NbTe2I2 in P-1, element: Nb
functional: r2SCAN+U+V (U and V by linear response)
maximum atomic moment m_max within r²SCAN+U+V: 0.00 Bohr magnetons

Ba2CrS4 in Pnma, element: Cr
functional: r2SCAN+U+V (U and V by linear response)
maximum atomic moment m_max within r²SCAN+U+V: 2.35 Bohr magnetons